[OFR2] Gd₂CN₂O₂ (P3̄m1, No. 164): largest spin moment on one atom = 6.646 μB
[WC] CoAl5 (P-3m1): net moment = 0.08 μB/atom
[DFT-PBEsol] Ti (titanium) (Pm3̄n, No. 223): net moment = 0.36 μB/atom
[DFT-PBEsol] SnGe3Pb6 (I-4m2), -1.5% biaxial strain in the (001) plane: calculated band gap = 0.00 eV
[DFT-PBEsol] Pd₂Pt₂Co (I4/mmm, No. 139), 10 GPa: density of states within about 0.2 eV of the Fermi level = 1.280 states/eV per atom, spin polarisation near the Fermi level = -12.28 %, largest spin moment on one atom = 1.896 μB, magnetocrystalline anisotropy (positive for an easy axis) = 0.755 meV/atom, magnetocrystalline anisotropy per volume (positive for an easy axis) = 8.991 MJ/m³, orbital moment of the most magnetic element = 0.053 μB
[PET-OMat-S (machine-learned potential)] Ba2CaNAs (P4/mmm): energy of formation = -0.78 eV/atom
[DFT-PBEsol] FeAlGe (I4mm): lowest optical phonon at the zone centre (negative if imaginary) = 202.4 cm⁻¹
[DFT-PBEsol] AlRu₃Co₄ (Cm, No. 8), lattice fixed to that of Co₄Cu₃Al: net moment = 0.39 μB/atom